Compound, Symmetry, Case, Functional, Remark, Surface energy per unit area [J/m²]
Os6ReMo, "P-6m2, #187", (10-13) face, r²SCAN, -, 3.5
MoFeLa2O6, "P2_1/c, #14", (10-1) face, r²SCAN, may be polar, 1.3
Cd5CuPd6, "Immm, #71", (100) face, r²SCAN, -, 1.2
Be4SiN4, "P2/m, #10", (10-1) face, r²SCAN, -, 0.6
Cs6MgSn8, Pa-3, (111) surface, r²SCAN, -, 0.1
HfCuCsS3, "P2_1/m, #11", (001) face, r²SCAN, -, 0.4
Nb11B2N5, "Pmn2_1, #31", (031) face, GGA-PBEsol, -, 2.7
Mn2RuO6, P42/mnm, (100) surface, r²SCAN, -, 1.4
HfLa2O5, "Pnma, #62", (101) face, r²SCAN, -, 1.0
Pd2V2Mg, "I4/mmm, #139", (105) face, GGA-PBEsol, -, 1.8
Ti4MnGaAl2, Pmmm, (100) surface, r²SCAN, -, 1.9
PtCoFe6, "Pm-3, #200", (110) face, r²SCAN, -, 2.3
ReTaBaNaO6, "P4_2/mmc, #131", (210) face, r²SCAN, may be polar, 1.4
AgFeF5, C2/c, (100) surface, r²SCAN+U, perhaps lowered by a distortion, 0.6
TaPtCu, Pnma, (102) surface, r²SCAN, -, 2.0
V2SiO4, "Imma, #74", (120) face, r²SCAN+U, -, 1.6